First-principles data

## bare Ru(0001), Cl atom (bonded to Al, and to Ru of the surface) of intact adsorbed AlMe2Cl, coverage 0.99 per nm²
r²SCAN+rVV10 results
remark: at best metastable, as a reacted form is lower
interatomic distance between bonded Cl and Al atoms: 2.23 Å
adsorbate–surface Cl–Ru bond length: 2.54 Å
vertical position with respect to the top non-H surface atom prior to adsorption: 2.5 Å

## gas-phase electron-impact dissociative ionization CoH + e⁻ → Co⁺ + H + 2e⁻
B2GP-PLYP-D3(BJ)//ωB97X-D3(BJ) results
remark: not checked against measurements; the double hybrid and the other functionals disagree; spin-contaminated; an electronic state is unsure
reaction threshold energy from thermochemistry at 0 K: 9.26 eV

## oxygen vacancy near the a-HfO₂/a-InGaZn₄O₇ interface, 3.7 Å into the amorphous HfO2 from interface 1, at a site bonded to 3 Hf, Fermi level at the VBM of amorphous InGaZn4O7, against O2 molecules
r2SCAN meta-GGA results
remark: one site in one model; the defect moves or rebonds away from this site; not converged with the cell's size; a lower structure may be missing; not checked against measurements
formation energy (q = +2): -1.24 eV

## the gas-phase dissociative ionization e⁻ + BH2(NEt2) → BH(NEt2)⁺ + H + 2 e⁻
ωB97M-V//ωB97X-D3(BJ) results
remark: not checked against measurements
reaction threshold energy from thermochemistry at 0 K: 10.49 eV

## pristine Ru(0001) compared to a-SiO₂ with a surface OH density of 4.1 per nm², initial uptake of tricarbonyl(1,3-cyclohexadiene)ruthenium after the inhibitor butylphosphonic acid (100 Pa; a full layer wherever it stays), precursor at 10 Pa
transition-state theory on r²SCAN+rVV10 (no better than guessing on published processes) results
remark: this method missed its lab check on sticking probabilities; first steps on ideal surfaces, not a film's selectivity; one patch of a glass that a learned potential made; the slab has a lower form; this approach missed its lab check on selectivity; uptake on Ru(0001) is rough; uptake on SiO2 is rough
log10 of the uptake rate ratio of Ru(0001) to SiO₂ at 150 °C: -59.5
log10 of the uptake rate ratio of Ru(0001) to SiO₂ at 250 °C: -48.9

## bare W(110) surface, reaction Hf(NEtMe)4 → Hf(NEtMe)3* + NEtMe* (Hf(NEtMe)4 = tetrakis(ethylmethylamido)hafnium) at a full inhibitor layer of pyridine (bound by pyridine → C5H4N* + ½ H2; 4.7 per nm²), less one molecule per cell,, 1.48 nm² cell, gas at 10 Pa
transition-state theory on optB88-vdW//r²SCAN+rVV10 results
remark: not checked against measurements; from a constrained structure, not a true saddle; the final products' energy is unknown; with estimated vibrations
lg(r_net / s⁻¹) per site, competing pathways excluded, T = 150 °C: -39.7
lg(r_net / s⁻¹) per site, competing pathways excluded, T = 250 °C: -33.5
lg(r_net / s⁻¹) per site, competing pathways excluded, T = 350 °C: -29.2

## hexagonal lanthanum(III) oxide (#164), Na_La center, with the pure elements as reservoirs
HSE06 hybrid DFT results
remark: a hybrid suits this metal reservoir poorly; not checked against measurements
defect formation energy with EF halfway between the VBM and CBM: 5.27 eV
defect charge state q (EF at midgap): -2 e
ΔEf(q = 0) with the Fermi energy at the VBM: 7.78 eV
ΔEf(q = -2) with the Fermi energy at the VBM: 10.54 eV

## cubic ordered In₀.₇₅Al₀.₂₅As (#215), Bᵢ center, an ordered alloy
DD-RSH-CAM results
remark: a charge may not be stable; a lower state may be missing; this method missed its lab check
upper limit of the stable charge-state range: 3 e

## monoclinic hafnium dioxide, Nᵢ-Hᵢ associate, net spin 0 μB at charge +2 and 1 μB at charge +1, in a metastable form at charge +2
DD-r²SCAN results
remark: a lower electronic state was found; one charge is never the lowest (negative U); one vibration describes it poorly; from an extrapolated curve; such barriers missed their lab check, and real ones can be far lower
classical electron-capture energy barrier from the crossing of the configuration-coordinate curves, initial charge +2: 0.04 eV

## amorphous InGaZnO₄ quenched at 3 K/ps, Zn atom (bonded to 4 O at 1.88 to 2.11 Å), defect-free, quenched sample 3
HSE06 on r²SCAN geometries results
remark: such values missed their lab check; a learned potential made the glass
nuclear quadrupole coupling constant C_Q of ⁶⁷Zn: 27.6 MHz

## first transition state in the aqueous cleavage of the Si-O bond of Si(OH)2-O in the ring Si(OH)2O(Si(OH)2O)3 (a cluster model of SiO2) by water (helped by H3PO4), 3 further explicit waters, etchant at 1 mol/L, associative path; at this point: Si-O forms
ωB97M-V/SMD//B3LYP-D4 results
WBI of the Si–O bond to the leaving group: 0.60
intrinsic atomic orbital partial charge on the central silicon atom: 1.91 e
leaving-oxygen IAO charge: -1.01 e
WBI(Si–O, forming): 0.21

## reaction Ti(NH3)CpCl3* → TiCpCl3* + NH3* on N/Ti-terminated TiN(100)
harmonic transition-state theory on rev-vdW-DF2 results
remark: this method missed its lab check on barriers
log10 of the forward rate coefficient in s⁻¹ at 200 °C: 10.2
log10 of the forward rate coefficient in s⁻¹ at 300 °C: 10.7
log10 of the forward rate coefficient in s⁻¹ at 400 °C: 11.0
lg(k_rev/s⁻¹) at 300 °C, site-normalised, unit coverages: 9.4